Calculated properties

| crystal | case | theory | remark | result |
|---|---|---|---|---|
| O-vacancy defect near the interface of an amorphous La2O3 film on amorphous SiO2 | 0.3 Å into the amorphous SiO2 from interface 1, at a site bonded to 2 La + 1 Si | HSE | one site in one model | total spin moment in charge state +2 0.00 μB; shortest Si-La distance across the vacancy in charge state +2 3.96 Å |
| regular Si-Si bond with added OH near the interface of nitrided SiO2 on Si(001) | 1.2 Å into the Si from interface 1 | HSE | one site in one model | total spin moment in charge state +1 0.00 μB |
| an O vacancy near the interface of HfO2 on Ge(001) | 0.2 Å into the amorphous HfO2 from interface 2, the lower (001) face of Ge against HfO2, at a site bonded to 2 Ge + 1 Hf | HSE | one site in one model | total spin moment in charge state -2 0.00 μB; shortest Ge-Hf distance across the vacancy in charge state -2 3.68 Å |
| In on Si's site with added H near the interface of pseudomorphic Si0.75Ge0.25 on Si(001) | 3.4 Å into the Si from interface 1 | HSE | one site in one model | total spin moment in charge state 0 0.00 μB |
| an O vacancy near the interface of SiO2 on 4H-SiC(1-100) | 1.3 Å into the amorphous SiO2 from interface 1, at a site bonded to 2 Si | HSE | one site in one model | total spin moment in charge state 0 0.00 μB; shortest distance between Si atoms on opposite sides of the vacancy, charge state 0 2.38 Å |
| As_Si near the SiO2/Si3N4 interface | 1.1 Å into the amorphous SiO2 from interface 2, at a site bonded to 1 N + 3 O | HSE | one site in one model | total spin moment in charge state -1 0.00 μB; shortest bond distance from the As atom, to a neighbouring O, charge state -1 1.802 Å; IAO partial charge on As (charge state -1) 1.23 e |
| O vacancy with 2 N in place of 2 O beside it near the interface of orthorhombic HfO2(100) on amorphous SiO2 | 0.3 Å into the orthorhombic HfO2 from interface 1 | HSE | one site in one model; the defect moves or rebonds away from this site | total spin moment in charge state +1 1 μB; maximum Hirshfeld spin moment on a single atom (N), charge state +1 0.71 μB |
| gallium on the silicon site near the interface of a-SiO2 on a-InGaZnO4 | 5.7 Å into the amorphous SiO2 from interface 1, at a site bonded to 4 O | HSE | one site in one model | total spin moment in charge state -1 0.00 μB; shortest bond distance from the Ga atom, to a neighbouring O, charge state -1 1.787 Å; IAO partial charge on Ga (charge state -1) 1.21 e |
| interstitial O near the interface of amorphous Al2O3 on amorphous InGaZn4O7 | 6.7 Å into the amorphous InGaZn4O7 from interface 1, bonded to 2 O at charge +2, bonded to 1 Ga + 1 In + 2 Zn at charge -2 | HSE | one site in one model | total spin moment in charge state 0 0.00 μB; shortest bond length of the O atom, to O, charge state 0 1.439 Å; IAO partial charge on O (charge state 0) -0.55 e |
| V_O + H near the interface of a-Hf0.5Zr0.5O2 on a-SiO2 | 1.2 Å into the amorphous Hf0.5Zr0.5O2 from interface 1 | HSE | one site in one model; the passivant doesn't stay bonded at the defect | total spin moment in charge state +2 1 μB; shortest bond distance from the H atom, to a neighbouring O, charge state +2 0.967 Å; IAO partial charge on H (charge state +2) 0.39 e; maximum Hirshfeld spin moment on a single atom (Hf), charge state +2 0.36 μB |
| V_O + H near the interface of a-Al2O3 on a-SiO2 | 2.1 Å into the amorphous Al2O3 from interface 1 | HSE | one site in one model; the passivant doesn't stay bonded at the defect; its depth differs with its charge | total spin moment in charge state +3 0.00 μB; shortest bond distance from the H atom, to a neighbouring O, charge state +3 0.979 Å; IAO partial charge on H (charge state +3) 0.40 e |
| O interstitial near the amorphous Al2O3/amorphous InGa3Zn2O8 interface | 4.4 Å into the amorphous InGa3Zn2O8 from interface 1, bonded to 1 In + 2 O at charge +2, bonded to 1 Ga + 1 In + 1 Zn at charge -2 | HSE | one site in one model; the defect moves or rebonds away from this site; its depth differs with its charge | total spin moment in charge state -1 1 μB; shortest bond distance from the O atom, to a neighbouring Ga, charge state -1 2.001 Å; IAO partial charge on O (charge state -1) -0.59 e; maximum Hirshfeld spin moment on a single atom (O), charge state -1 0.77 μB |